r2SCAN run on AlN, N_i, charge 0, Cs symmetry, local vibrational mode: the only one, mainly a stretch of N-N finished: Δω_harm (¹⁴N → ¹⁵N at the defect N) = -18.4 cm-1, Δω_harm (¹⁴N → ¹⁵N, one N at 1.38 Å from the defect N) = -22.3 cm-1
r2SCAN run on TeZn, V_Zn-Cl_Te associate, charge -1, C3v symmetry, local vibrational mode: the only one, mostly of atoms other than the defect's Cl, in a phonon gap (remark: its lab check passed, but had no case like this) finished: harmonic ν̃(³⁷Cl) − ν̃(³⁵Cl) with the defect's Cl substituted = -0.3 cm-1